Nb2CoAu (space group P4/mmm) / r2SCAN / spectral reflectance R(λ) at 450 nm: 57 % / spectral reflectance R(λ) at 550 nm: 57 % / spectral reflectance R(λ) at 633 nm: 60 % / spectral reflectance R(λ) at 650 nm: 60 %
LaZrRh2 (space group P4/mmm) / r2SCAN / spectral reflectance R(λ) at 450 nm: 41 % / spectral reflectance R(λ) at 550 nm: 51 % / spectral reflectance R(λ) at 633 nm: 55 % / spectral reflectance R(λ) at 650 nm: 56 %
TiWMn2 (space group P4/mmm) / r2SCAN / spectral reflectance R(λ) at 450 nm: 63 % / spectral reflectance R(λ) at 550 nm: 64 % / spectral reflectance R(λ) at 633 nm: 62 % / spectral reflectance R(λ) at 650 nm: 62 %
Mg4Au2Ge (space group R-3m) / r2SCAN / spectral reflectance R(λ) at 450 nm: 76 % / spectral reflectance R(λ) at 550 nm: 71 % / spectral reflectance R(λ) at 633 nm: 67 % / spectral reflectance R(λ) at 650 nm: 67 %
ScHf2Zr5 (space group I4/mmm) / r2SCAN / spectral reflectance R(λ) at 450 nm: 49 % / spectral reflectance R(λ) at 550 nm: 55 % / spectral reflectance R(λ) at 633 nm: 59 % / spectral reflectance R(λ) at 650 nm: 60 %
BaInSn (space group Imm2) / r2SCAN / spectral reflectance R(λ) at 450 nm: 51 % / spectral reflectance R(λ) at 550 nm: 50 % / spectral reflectance R(λ) at 633 nm: 50 % / spectral reflectance R(λ) at 650 nm: 50 %
Y2InSn (space group P4/mmm) / r2SCAN / spectral reflectance R(λ) at 450 nm: 53 % / spectral reflectance R(λ) at 550 nm: 50 % / spectral reflectance R(λ) at 633 nm: 51 % / spectral reflectance R(λ) at 650 nm: 50 %
Ta2BP (space group P63/mmc) / r2SCAN / spectral reflectance R(λ) at 450 nm: 45 % / spectral reflectance R(λ) at 550 nm: 45 % / spectral reflectance R(λ) at 633 nm: 50 % / spectral reflectance R(λ) at 650 nm: 51 %
Mo2SbS2 (space group P21/m) / r2SCAN / spectral reflectance R(λ) at 450 nm: 44 % / spectral reflectance R(λ) at 550 nm: 41 % / spectral reflectance R(λ) at 633 nm: 39 % / spectral reflectance R(λ) at 650 nm: 39 %
Sr2Au3GaSn4 (space group P-4m2) / r2SCAN / spectral reflectance R(λ) at 450 nm: 50 % / spectral reflectance R(λ) at 550 nm: 53 % / spectral reflectance R(λ) at 633 nm: 56 % / spectral reflectance R(λ) at 650 nm: 57 %
La6RuPdPt2 (space group R3) / r2SCAN / spectral reflectance R(λ) at 450 nm: 49 % / spectral reflectance R(λ) at 550 nm: 49 % / spectral reflectance R(λ) at 633 nm: 51 % / spectral reflectance R(λ) at 650 nm: 51 %
Nb4NiInC2 (space group P-6m2) / r2SCAN / spectral reflectance R(λ) at 450 nm: 52 % / spectral reflectance R(λ) at 550 nm: 50 % / spectral reflectance R(λ) at 633 nm: 53 % / spectral reflectance R(λ) at 650 nm: 53 %